amorphous Co61P15Si13Fe11 | DFT (r2SCAN) (remark: a learned potential made the glass) | gravimetric density 7.565 g/cm3 | mean coordination number 11.9 | mean bond length ⟨d⟩ 2.494 angstrom | energy of formation from the elements -0.180 eV per atom
a-BAlSiPOx (B:Al:Si:P = 42:28:22:8) | r2SCAN+rVV10 (remark: a learned potential made the glass) | gravimetric density 2.183 g/cm3 | Young's modulus (Y) 52.1 GPa | mean cationic coordination number ⟨CN⟩ 3.65 | mean bond length ⟨d⟩ 1.568 angstrom | energy of formation from the elements -2.78 eV per atom
amorphous Si55B32La13 oxynitride with 28% N | r2SCAN with HSE06's shift (remark: a learned potential made the glass) | refractive index at 633 nm 1.708
amorphous P12Se88 | r2SCAN+rVV10 (remark: a learned potential made the glass) | gravimetric density 4.005 g/cm3 | Young's modulus (Y) 12.4 GPa | mean coordination number 2.12 | mean bond length ⟨d⟩ 2.330 angstrom | energy of formation from the elements 0.0696 eV per atom
amorphous In88Al6Si6 oxide | DFT (r2SCAN) (remark: a learned potential made the glass) | ε_s 14.4
a-SiAlTiBOx (Si:Al:Ti:B = 61:15:15:9) | r2SCAN+rVV10 (remark: a learned potential made the glass) | gravimetric density 2.441 g/cm3 | Young's modulus (Y) 68.7 GPa | mean cationic coordination number ⟨CN⟩ 4.02 | mean bond length ⟨d⟩ 1.661 angstrom | energy of formation from the elements -2.99 eV per atom
amorphous Nb0.32Ta0.07Te0.61O2.195 | r2SCAN with HSE06's shift (remark: a learned potential made the glass) | computed E_g (Tauc) 3.66 eV | refractive index at 633 nm 2.190
amorphous As11Ge32Te57 | r2SCAN with HSE06's shift (remark: a learned potential made the glass; this method failed a lab check: Tauc gap, between like materials) | computed E_g (Tauc) 0.467 eV
amorphous B70Mg30 oxide | DFT (r2SCAN) (remark: a learned potential made the glass) | ε_s 5.44
amorphous Ta0.49Ti0.31Hf0.2O2.245 | DFT (r2SCAN) (remark: a learned potential made the glass) | ε_s 21.6
amorphous Ge23Se53S24 | r2SCAN with HSE06's shift (remark: a learned potential made the glass) | refractive index at 1550 nm 2.328
amorphous Sb22Si8Te63S7 | r2SCAN with HSE06's shift (remark: a learned potential made the glass) | refractive index at 1550 nm 4.164